| Compound | Space group | Case | Functional | Remark | Result |
|---|---|---|---|---|---|
| Co2Pt3 | I4/mmm | (101) surface, ending in Co over Pt | r2SCAN meta-GGA | - | site-projected magnetic moment of the outermost Co atoms 2.24 μ_B; site-projected magnetic moment of the outermost Pt atoms 0.35 μ_B |
| Ni2GaO4 | Fd-3m | (111) surface, ending in half a plane of Ni over Ga | r2SCAN meta-GGA | - | site-projected magnetic moment of the outermost Ni atoms 1.50 μ_B |
| scandium iron germanide (ScFeGe) | P-62m | (10-10) facet, terminated by Sc over Ge | r2SCAN meta-GGA | - | site-projected magnetic moment of the outermost Fe atoms 2.86 μ_B |
| Co-Ni compound CoNi5 | P4/mmm | (100) facet, terminated by half a plane of CoNi2 over 3 Ni | r2SCAN meta-GGA | - | site-projected magnetic moment of the outermost Ni atoms 0.83 μ_B; site-projected magnetic moment of the outermost Co atoms 2.06 μ_B |
| Co4Ir5 | Immm | (010) surface, ending in Ir (out of Co2Ir) over 2 Co (out of Co2Ir), 3 Ir, Co2Ir, Co2Ir and 3 Ir | r2SCAN meta-GGA | - | site-projected magnetic moment of the outermost Co atoms 2.08 μ_B; site-projected magnetic moment of the outermost Ir atoms 0.00 μ_B |
| Zr-Co-In compound Zr4Co2In5 | P2/m | (10-1) facet, terminated by In over In | r2SCAN meta-GGA | - | site-projected magnetic moment of the outermost Co atoms 0.94 μ_B |
| strontium niobium oxide (Sr6NbO8) | Fm-3m | (110) facet, terminated by half a plane of Sr over 2 O | r2SCAN meta-GGA | - | site-projected magnetic moment of the outermost Nb atoms 0.00 μ_B |
| barium neodymium nickel oxide (BaNd2NiO5) | Immm | (010) facet, terminated by 2 O over BaNd2NiO | r²SCAN+U | 4f moments left out | site-projected magnetic moment of the outermost Ni atoms 1.57 μ_B |